Formula & Space group & Method & Result \\
\hline
Be4ZnTe5 & I-4m2 & WC & electron effective mass m* 0.37 m_0 \\
Co2NiCuAl4 & Pmm2 & MACE-MPA-0 (machine-learned potential) & E_form -0.52 eV per atom \\